F on O's site in amorphous In-Ga-Zn oxide (In:Ga:Zn = 1:3:6), at an O site originally bonded to Ga at 1.82 Å, Ga at 1.90 Å, Zn at 2.02 Å
functional: DD-PBE0
remark: a learned potential made the glass; not checked against measurements; one site in one model
Fermi level, counted upwards from the conduction band minimum, at which the ion takes two electrons and parts into a neutral O vacancy and a distant ion (charge +1): -0.49 eV

interstitial H near the interface of SiO2 on the polar faces of 4H-SiC (model 3), 0.1 Å into the amorphous SiO2 from interface 2, the C face, (000-1), of 4H-SiC against SiO2, bonded to 1 C at charge +1, bonded to 1 Si at charge -1, Fermi level at the VBM of 4H-SiC, against H2 molecules
functional: r²SCAN
remark: one site in one model; its depth differs with its charge; not checked against measurements
defect formation energy in charge state -1: 3.31 eV

MoPt2-type WPt2, monocrystalline with (101) top facet, current flow along [010], zero surface specularity
functional: r2SCAN + a Boltzmann size-effect model
remark: not checked against measurements; its bulk resistivity comes from a calculation that missed its lab check
electrical resistivity as a 5 nm thin film at 295 K: 36.7 micro-ohm cm
electrical resistivity as a 10 nm thin film at 295 K: 28.5 micro-ohm cm
electrical resistivity as a 20 nm thin film at 295 K: 24.4 micro-ohm cm

interstitial O2 molecule in a-GaZnO with Ga:Zn = 2:1, adjacent to a void, where the charge 0 state is a triplet O2 molecule with no metal bound to either O
functional: r²SCAN
remark: a learned potential made the glass; not checked against measurements, and a related check on crystals missed; one site in one model
effective correlation energy U: -0.43 eV

[Mg(C6H6O7)(H2O)3] in aqueous solution, octahedral, singlet, ligand bound by 1 alcohol OH and 2 carboxyl O, protonated at carboxyl O and coordinated alcohol O; ligand, in any protonation state: citrate
functional: ωB97M-V/SMD//B3LYP-D4 with no outer waters
highest occupied MO energy: -10.028 eV
E_LUMO (possibly a diffuse state): 0.493 eV
solvation energy from a continuum solvent model: -304.5 kJ/mol
dipole moment μ: 28.40 D

amorphous In-Ga oxide (In:Ga = 1:2), In atom (bonded to 5 O; 3.91 Å from the defect) at interstitial H (charge +1; as a hydroxyl; nearest metals Ga at 2.4 Å, In at 2.8 Å, Ga at 2.8 Å, In at 3.0 Å and Ga at 3.1 Å)
functional: LAK on r2SCAN geometries
remark: such values missed their lab check, which had only other elements; a learned potential made the glass; the sign means little, as η is near 1
¹¹⁵In NMR quadrupolar coupling parameter C_Q: -191 MHz

amorphous indium gallium oxide (1:5 In:Ga) with one O replaced by N, at the position of a host O atom formerly bound to Ga (1.84 Å), Ga (1.85 Å) and Ga (2.14 Å)
functional: HSE06 (relaxed in HSE06)
remark: a learned potential made the glass; not checked against measurements, and a related check on crystals missed; one site in one model
(+/0) CTL below the CBM: 1.06 eV
(0/-) CTL below the CBM: 0.68 eV
(+/-) CTL above the VBM: 2.39 eV
(+/0) CTL above the VBM: 2.20 eV
(0/-) CTL above the VBM: 2.58 eV

N_O defect near the Al2O3-on-GaN(0001) interface, N-face (000-1) GaN/a-Al2O3 interface 2, site 4.6 Å into the Al2O3, bonded to 3 Al
functional: TASK
remark: one site in one model; the same calculation in HSE06 missed its lab check
U_eff = E(q+1) + E(q−1) − 2E(q) at q = 0: 0.45 eV

GaF3(01-12) carrying one additional GaF3 formula unit, ligand transfer F* + Si(CH3)4 → CH3* + SiF(CH3)3, which hands CH3 to the added Ga atom (originally bonded to 6 F), surface area of 2.01 nm² per cell
functional: rev-vdW-DF2//r2SCAN+rVV10
remark: not checked against measurements; a surface atom is also pulled from its site; the product has a lower form
energy of reaction between the separated reactants and the separated products: -1.01 eV
desorption energy of the volatile product: 1.12 eV

TiSi (Pnma), solute Ta atoms, chemical potentials bounded by the elemental phases or spontaneous vacancy formation, competing compounds not considered
functional: PBEsol on r2SCAN geometries
remark: the same calculation in r2SCAN missed its lab check
equilibrium Ea for Ti-vacancy-assisted diffusion from the ground-state site, Ti-rich: 7.34 eV
Si-rich equilibrium activation enthalpy of diffusion via V_Ti, with its most stable site as the zero of energy: 5.63 eV

formation of CH3C(CH2)(CH3)NH2* and H* from (CH3)3CNH2* on the Rh(111) slab with Cp preadsorbed at a surface density of 1.9 nm⁻², in-plane cell area 1.57 nm²
functional: r2SCAN+rVV10//rev-vdW-DF2
remark: the same calculation in rev-vdW-DF2 missed its lab check on clean surfaces' barriers; the slab's lower magnetic state isn't used
reaction barrier measured from the adsorbed reactant: 0.74 eV

amorphous In-Ga-Zn oxide (In:Ga:Zn = 2:1:3), Zn atom (bonded to 4 O; 3.55 Å from the defect) at interstitial H (charge -1; as H on metal; nearest metals In at 1.9 Å, In at 2.0 Å, In at 3.0 Å, Zn at 3.5 Å and Zn at 3.6 Å)
functional: r²SCAN
remark: not checked against measurements; a learned potential made the glass; usually not the lowest form at this charge; includes a lasting rearrangement of the glass; without the cell's charged background, about 0.2 eV higher per unit of positive charge; with the core hole its sign may differ
Zn 1s XPS binding energy shift (initial-state approximation) referenced to the mean of all Zn sites in the defect-free film: -0.18 eV
change in the atom's initial-state Zn 1s binding energy on introducing the defect: -0.01 eV

amorphous phase of In-Ga-Zn-O with 3:2:1 cation stoichiometry, O atom (bonded to 2 In and 1 Ga; 3.22 Å from the defect) at interstitial H (charge +1; as a hydroxyl; nearest metals Ga at 2.4 Å, Ga at 2.6 Å, Ga at 2.6 Å, In at 2.6 Å and In at 2.9 Å)
functional: r²SCAN
remark: such values missed their lab check; a learned potential made the glass
C_Q (e²qQ/h) of ¹⁷O: 4.89 MHz
quadrupolar asymmetry parameter ηQ: 0.37

Ta adatom on freestanding pristine h-BN monolayer, biaxially stretched by 4%, where the adatom comes to rest
functional: r2SCAN+rVV10
Ta Bader charge: 0.57 e
Hirshfeld atomic spin moment, Ta: 2.50 μ_B
total spin moment of the cell: 3 μ_B
closest Ta–B distance: 2.22 Å
closest Ta–N distance: 2.40 Å

amorphous Ga-Zn oxide (Ga:Zn = 1:1), O atom (bonded to 3 Ga; to 2 Ga and 1 Zn without the defect; 3.98 Å from the defect) at an O vacancy (charge +2; the missing O was bonded to 2 Ga and 1 Zn; nearest metals Zn at 1.6 Å, Ga at 2.2 Å, Ga at 2.6 Å, Zn at 3.2 Å and Ga at 3.3 Å)
functional: r²SCAN
remark: not checked against measurements; a learned potential made the glass; includes a lasting rearrangement of the glass; without the cell's charged background, about 0.2 eV higher per unit of positive charge; with the core hole its sign may differ
O 1s XPS binding energy shift (initial-state approximation) referenced to the mean of all O sites in the defect-free film: 0.65 eV
change in the atom's initial-state O 1s binding energy on introducing the defect: 0.58 eV

a-HfSiO4, reaction Hf-O + CH3OH → Hf-OCH3 + H-O of one molecule with one Hf-O bond, local geometry of one 2 Å bond selected for an energetically low transition state: target Hf linked to 6 O, outgoing O to 1 Si and 1 Hf at 164° relative to the reacting bond
functional: transition-state theory on r2SCAN+rVV10
remark: not checked against measurements; a learned potential made the glass; other bonds change too; includes the molecule's move from another atom, where it may react more easily; no tunnelling or back reaction
lg A at 25 °C (prefactor A in s⁻¹, incl. ZPVE contribution): 14.9
lg A at 400 °C (prefactor A in s⁻¹, incl. ZPVE contribution): 13.8
lg A at 900 °C (prefactor A in s⁻¹, incl. ZPVE contribution): 13.5